| crystal | space group | theory | average on-site force constant of Tb [N/m] | average on-site force constant of Mg [N/m] | average on-site force constant of Ni [N/m] |
|---|---|---|---|---|---|
| NiMgTb | #63 | DFT (r2SCAN) | 94 | 49 | 68 |